DFT results

Compound & Method & Separation between the metal and substrate slabs [Å] \\
\hline
Pd(111) on Sr-ended SrSnO3(010) (orthorhombic perovskite structure) & r2SCAN+rVV10 & 2.38 \\
Ag(111) on ScPO4(100) (zircon structure) & r2SCAN+rVV10 & 2.38 \\
Au(111) on PbO(001) (litharge structure) & r2SCAN+rVV10 & 2.87 \\
Ru(0001) deposited on Si-terminated La2SiO5(010) (X1 oxyorthosilicate type) & r2SCAN+rVV10 & 2.02 \\
Cr(110) deposited on Ga2O3(0001) (corundum structure) & r2SCAN+rVV10 & 1.90 \\
Cu(111) deposited on KBr(001) (rock salt type) & r2SCAN+rVV10 & 2.95 \\
Sn(100) deposited on Hf-terminated SrHfO3(101) (orthorhombic perovskite type) & r2SCAN+rVV10 & 2.58 \\
Pd(111) deposited on TiO2(001) (anatase structure) & r2SCAN+rVV10 & 1.97 \\
Mo(110) deposited on Al2O3(01−12) (corundum structure) & r2SCAN+rVV10 & 2.04 \\
CoAl(110) on HfO2(−111) (baddeleyite structure) & r2SCAN+rVV10 & 1.35 \\
Pd(111) deposited on ScPO4(100) (zircon type) & r2SCAN+rVV10 & 2.00 \\
Ni(001) deposited on Sr-terminated SrZrO3(101) (orthorhombic perovskite type) & r2SCAN+rVV10 & 2.38 \\
Au(111) deposited on ZrO2(−111) (baddeleyite structure) & r2SCAN+rVV10 & 2.08 \\
Ru(0001) on BeAl2O4(100) (olivine structure) & r2SCAN+rVV10 & 2.06 \\
RuAl(110) deposited on BaO-terminated BaZrO3(001) (cubic perovskite type) & r2SCAN+rVV10 & 2.51 \\
Pd(111) deposited on In2O3(110) (bixbyite structure) & r2SCAN+rVV10 & 1.99 \\
Ta(110) deposited on KCl(001) (rock salt type) & r2SCAN+rVV10 & 2.94 \\
Ag(001) deposited on YTaO4(010) (M′-fergusonite type) & r2SCAN+rVV10 & 2.32 \\
Pd(001) deposited on YVO4(100) (zircon type) & r2SCAN+rVV10 & 1.89 \\
Al(111) on NaCl(001) (rock salt structure) & r2SCAN+rVV10 & 3.45 \\
Pd(111) deposited on HfO2(001) (tetragonal zirconia structure) & r2SCAN+rVV10 & 2.01 \\
Pd(111) on LaGaO3(120) (orthorhombic perovskite structure) & r2SCAN+rVV10 & 1.85 \\
Tl(0001) deposited on ZnWO4(010) (wolframite type) & r2SCAN+rVV10 & 2.61 \\
Ni(111) deposited on MgTiO3(10−14) (ilmenite type) & r2SCAN+rVV10 & 1.50 \\